formula  symmetry  case  theory  remark  result
AlKSeTe  I2$_1$2$_1$2$_1$  -  GGA-PBEsol  -  lowest zone-centre optic mode frequency (negative when imaginary) 39.03 cm-1; mean high-frequency relative permittivity 5.239; directionally averaged long-wavelength refractive index 2.289
HgZn$_2$CoMg$_2$  C2/m  on the lattice of Mg2CoZn2Cu  r²SCAN  -  electronic DOS in a window of about ±0.2 eV centered on the Fermi energy 0.423 states/eV per atom
AuRb$_2$I  R3m  -  PET-OMat-S (machine-learned potential)  -  elastic tensor component C$_{44}$ 5.93 GPa; Poisson's ratio from the Hill-averaged bulk and shear moduli 0.299; polycrystalline longitudinal sound velocity 1.896 km/s; S-wave velocity of the polycrystalline material 1.015 km/s; θ$_D$ from elastic constants 92.22 K
NbZnF$_6$  P312  +2.4% biaxial strain in the (0001) plane  GGA-PBEsol  without LO-TO splitting  highest Γ-point phonon frequency 593 cm-1
IrBa$_2$O$_4$  I4/mmm  +1.2% shear strain between [100] and [001]  r²SCAN  -  electronic DOS in a window of about ±0.2 eV centered on the Fermi energy 0.504 states/eV per atom; energy difference ΔE with respect to the unstrained lattice 0.299 meV per atom; shear stress 0.522 GPa
TlRb$_2$Cs$_2$Br$_5$  C2  -  HSE06  -  atomic volume 44.7 Å^3/atom
MgS  P42/mnm  +1% biaxial strain in the (110) plane  PBEsol+D3  -  calculated band gap 3.11 eV
SnGe2  P-3m1  +1% biaxial strain in the (0001) plane, other dimensions held  r²SCAN  -  avg. NN distance r$_{NN}$ 2.524 Å; minimum distance from Ge to its nearest neighbors 2.468 Å; longest Ge bond length in the first coordination shell 2.635 Å